formula, symmetry, case, functional, remark, result
Br3Cd2Cl, -, freestanding sheet, PBE+D3, -, ionization potential 7.27 eV
Ge2TeSe, R3m, "(11-20) surface, 8.1 Å film", PET-OMat-S (machine-learned potential), -, surface energy 0.20 J/m2
BiSbSnTe4, "R3m, No. 160", -, rVV10, doubtful: the gap is so narrow that the bands may be inverted, hole mass (harmonic mean over directions) 0.077 m_e
Hf2MoWO10, Cm, -, DFT (PBE), -, formation energy -2.59 eV/atom
In, -, "film with its surfaces parallel to the (001) planes, thickness ≈ 13 Å", DFT (r2SCAN), -, work function 3.91 eV
NaLiCl2, P4/mmm, -, DFT (PBEsol), -, lattice constant a 3.796 Å; lattice constant c 5.365 Å
Cs4Pb4Br11Cl, Pm, -, PET-OMAD-S+D3(BJ) (machine-learned potential), -, shear modulus (Hill average) 8.93 GPa; Young's modulus (Hill average) 23.23 GPa; highest zone-centre vibration of the computed cell 162.1 cm⁻¹; energy of mixing from CsPbBr3 and CsPbCl3 in the Pnma structure 2.006 meV/atom; Poisson's ratio (Hill average) 0.301; longitudinal speed of sound in a polycrystal 2.374 km/s
AlLa2O6Y, "P21, No. 4", -, DFT (r2SCAN), -, mean distance from La to its 7 nearest neighbours 2.501 Å; mean distance from Y to its 7 nearest neighbours 2.421 Å